First-principles data

Calculations on the reaction SnCl4(g) + H* → SnCl3* + HCl(g) (exchange with a surface group; the two bonds swap partners) at a surface Si atom on Si(001)-(2×1)-H surface (lateral cell area of 2.36 nm²) with transition-state theory on r2SCAN+rVV10 (remark: not checked against measurements; a higher saddle may lie on the way; other bonds change too) yield a base-10 logarithm of the per-site rate (s⁻¹, per free site) of barrier crossing from the gas at 1 Torr and 400 °C of -3.4, a base-10 logarithm of the per-site rate (s⁻¹, per free site) of barrier crossing from the gas at 1 Torr and 600 °C of -2.1, a base-10 logarithm of the per-site rate (s⁻¹, per free site) of barrier crossing from the gas at 1 Torr and 800 °C of -1.2, a base-10 logarithm of the per-site rate (s⁻¹, per free site) of barrier crossing from the gas at 1 Torr and 1000 °C of -0.6, a log10 of the surface reaction rate constant in s⁻¹, starting from the adsorbed state, at 400 °C of 5.4 and a log10 of the surface reaction rate constant in s⁻¹, starting from the adsorbed state, at 600 °C of 7.1.
Calculations on the gas-phase reaction TiCl3I → TiCl3 + I with ωB97M-V//PBE0-D3(BJ) (remark: unsure, as CCSD(T) disagrees) yield a BDE_298 of 190.4 kJ mol⁻¹, a reaction Gibbs free energy at 298 K and 1 bar of 150 kJ mol⁻¹, a reaction Gibbs free energy at 500 K and 1 bar of 123 kJ mol⁻¹ and a reaction Gibbs free energy at 700 K and 1 bar of 96 kJ mol⁻¹.
Calculations on an isolated pair of neutral Ru and Cs atoms (lowest electronic state found, the interaction energy over the bare nuclei's repulsion) with scalar-relativistic r2SCAN (remark: not checked against measurements) yield a φ(r = 1.4 Å) of 0.00186, a φ(r = 1.5 Å) of 0.00126, a φ(r = 1.6 Å) of 0.000830, a φ(r = 1.8 Å) of 0.000309, a φ(r = 2 Å) of 6.72e-05 and a φ(r = 2.2 Å) of -2.36e-05.
Calculations on a Si atom (in Cl5Si2; bonded to 2 Cl and Si, and to O of the surface) of reacted Si2Cl6 (split into Cl5Si2 (on O and Zn) and Cl (on Ga)) on bare a-InGaZnO4 (areal coverage of 0.86 per square nanometer) with r2SCAN on r2SCAN+rVV10 geometries (remark: one small patch, and a learned potential made the glass; other products may be lower) yield a net Bader charge of the silicon atom in the ground state of 2.58 e, a Bader charge on core-ionised Si, counting the hole's positive charge of 1.75 e and a Bader electrons gained by the adsorbate upon core-hole creation (overestimates the charge transfer) of 0.28.
With HSE06 hybrid DFT, we obtain for an O atom (bonded to 2 Si at 1.59 to 1.61 Å with an angle of 148°; 1.6 Å into the amorphous SiO2 from the Si/SiO2 interface at the channel's lower face) in a stack of Al2O3-on-SiO2 dielectric stack on the (001) surface of silicon (remark: one small model of the interface) a ground-state O partial charge from intrinsic atomic orbitals of -0.94 e.
Calculations on P42/nmc ZrO2 containing 3.12 cation% Y, 3.12 cation% Sc and compensating vacancies on 1.56% of O sites (zero stress, one Zr30YScO63 special quasirandom structure (SQS)) with r2SCAN meta-GGA (remark: the same calculation in r2SCAN+rVV10 missed its lab check) yield an orientationally averaged static dielectric constant, clamped cell of 51.1, a minimum principal value of the static relative permittivity tensor at fixed strain of 19.5, a median principal value of the static relative permittivity tensor, constant strain of 63.3 and a maximum principal value of the clamped static dielectric tensor (constant strain) of 70.7.
With PBEsol ΔSCF on r2SCAN+rVV10 geometries, we obtain for a surface Al atom (bonded to 5 O, and to Cl of the adsorbate; 2.0 Å below the adsorbate-free surface's top heavy atom) beside the adsorbed product of the step O-H* + HfCl4 → O-HfCl3* + HCl on amorphous Al2O3 with a surface OH density of 7.2 nm⁻² (areal coverage of 0.90 per square nanometer) (remark: its lab check passed, but had no case like this; one small patch, and a learned potential made the glass; the surface is metastable, as it has a lower form; its calibration, in a metal, may not carry over; the product may have lower forms) an Al 2p3/2 binding energy (referenced to the vacuum level of the adsorbate-free surface, calibrated to one measured line) of 79.38 eV.
With transition-state theory on r2SCAN+rVV10, we obtain for the reaction Ru(chd)(CO)3 → RuC9H8O3* (in which its Ru-C bond parts; Ru(chd)(CO)3 = tricarbonyl(1,3-cyclohexadiene)ruthenium) on bare Pt(111) (1.07 nm² cell, gas at 10 Pa) (remark: this method missed its lab check on sticking probabilities; its electronic state is in doubt; the adsorbed molecule has a nearly broken bond; the saddle may be that of another motion; with estimated vibrations) a log10(ν / s⁻¹) of the reaction out of the adsorbed state at 250 °C of 13.0 and a log10(k/s⁻¹) from the adsorbed state at 250 °C of -10.5.
With r2SCAN meta-GGA, we obtain for wurtzite Al0.75Sc0.25N with Be on 4.17% of the cation sites and O on 4.17% of the anion sites (stress-free, one quasi-random Al34Sc12Be2N46O2 cell, uniform polarization reversal through the layered hexagonal structure) (remark: the same calculation in r2SCAN+rVV10 missed its lab check; real films switch at far lower fields) an intrinsic coercive field for forward switching, from the steepest slope of the energy path of 18.1 MV/cm and an intrinsic E_c from the steepest slope of the path (backward) of 17.7 MV/cm.
Calculations on P on Si's site next to interstitial H in 4H-SiC [P63mc] (on the hexagonal site of Si, net spin 0 μB at charge +2 and 1 μB at charge +1, in a metastable form at charge +2) with HSE06 hybrid DFT (remark: one charge is never the lowest (negative U); the pair isn't bound at some charges; from an extrapolated curve; such values missed their lab check) yield a lattice relaxation energy in charge state +1, starting from the relaxed structure of charge state +2 of 1.65 eV.
Calculations on initially bare Ge(100), with buckled dimers (p(2×2)), after adsorbing 12.5 H per nm² (1.28 nm² cell) with rev-vdW-DF2//r2SCAN+rVV10 (remark: a rebuilt layer, which a real surface needn't reach; r2SCAN+rVV10 missed its lab check on level shifts) yield an E_vac(modified) − E_vac(unmodified), each relative to the potential deep in the slab of -0.08 eV.
Calculations on the reaction Rh(CH2CHCH2)3* → Rh(CH2CHCH2)2(CH2CHCH)* + H* on Rh(111) precovered with 5.1 O per nm² (1.57 nm² cell) with harmonic transition-state theory on r2SCAN+rVV10//rev-vdW-DF2 (remark: the same calculation in rev-vdW-DF2 missed its lab check on clean surfaces' barriers; the slab's lower magnetic state isn't used; may be too fast, as any rise to the separated fragments isn't counted) yield a base-10 logarithm of the forward reaction rate constant in s⁻¹ at 200 °C of 6.2, a base-10 logarithm of the forward reaction rate constant in s⁻¹ at 300 °C of 7.3 and a base-10 logarithm of the forward reaction rate constant in s⁻¹ at 400 °C of 8.2.